Simulation summary

Compound, Symmetry, Functional, Remark, Result
Au2Ag3, Immm, r2SCAN, -, lattice parameter a 2.896 Å; cell parameter along the b axis 4.129 Å; length of lattice vector c 14.51 Å; ρ 13.73 g cm⁻³; avg. NN distance r_NN 2.892 Å
TiSi3C4, "R3m, No. 160", PET-OMAD-S (machine-learned potential), -, V/N 11 Å³ per atom
Ca3S2Te, "P-3m1, No. 164", r2SCAN+D4, -, formation enthalpy -2.3 eV atom⁻¹
ordered LiInTe0.5Se1.5, "C2, No. 5", MACE-MPA-0 (machine-learned potential), without LO-TO splitting, highest phonon wavenumber at q = 0 (without LO–TO splitting) 325 1/cm